When a (100) film of Ta₄Rh₅ (~8 Å thick ({110} of the parent cubic lattice), outermost Rh replaced by Ru) is calculated with MS-PBEl, the density of states within about 0.2 eV of the Fermi level is 0.793 states/eV per atom.
When a monoclinic Cs₄RuO₄(0 1 0) slab (space group C2/m) (13.2 Å thin film) is calculated with DFT-LDA, the largest spin moment on one atom is 1.253 μB.